{"formula": "tetragonal AgBaTeF", "sg": "P4/nmm, No. 129", "xc": "HSE06", "calculated E_gap [eV]": 2.5}
{"formula": "tetragonal Na2AgBr3", "sg": "P4/nmm, No. 129", "xc": "HSE06", "calculated E_gap [eV]": 2.8}
{"formula": "RbBaCl3", "sg": "R-3", "xc": "HSE06", "calculated E_gap [eV]": 6.5}
{"formula": "alpha-trimagnesium diantimonide", "xc": "HSEsol", "calculated E_gap [eV]": 0.6, "measured": "band gap 0.82 eV (hexagonal)"}
{"formula": "triclinic Mg5(OH)10·18H2O", "sg": "P1, No. 1", "xc": "r2SCAN+rVV10", "calculated E_gap [eV]": 4.8}
{"formula": "orthorhombic La4O4S3", "sg": "Amm2, No. 38", "xc": "HSE06", "calculated E_gap [eV]": 3.3}
{"formula": "monoclinic Hf3Nb7", "sg": "C2/m, No. 12", "case": "NM calculation", "xc": "r²SCAN", "calculated E_gap [eV]": 0.0}
{"formula": "rhombohedral ZnPtO3", "sg": "R-3, No. 148", "xc": "HSE06", "calculated E_gap [eV]": 3.4}
{"formula": "KNa2Ag3As2", "sg": "R-3m", "xc": "r²SCAN", "calculated E_gap [eV]": 0.8}
{"formula": "LiLaTe2", "sg": "I41/amd", "xc": "HSE06", "calculated E_gap [eV]": 1.8}
{"formula": "monoclinic Re3Be2Si4", "sg": "C2, No. 5", "xc": "r²SCAN", "calculated E_gap [eV]": 0.0}
{"formula": "rhombohedral MnGeF6", "sg": "R-3, No. 148", "xc": "r2SCAN+U", "calculated E_gap [eV]": 4.1}
{"formula": "orthorhombic LiNi2(PO4)2", "sg": "Amm2, No. 38", "xc": "r²SCAN", "calculated E_gap [eV]": 0.0}
{"formula": "Pd2ZnAl", "sg": "Fm-3m", "xc": "r²SCAN", "calculated E_gap [eV]": 0.0}
{"formula": "tetragonal lithium titanosilicate", "sg": "P4/nmm, No. 129", "xc": "PBE", "calculated E_gap [eV]": 3.3}
{"formula": "BaYCuTe3", "sg": "Cmcm", "xc": "HSE06", "calculated E_gap [eV]": 1.2}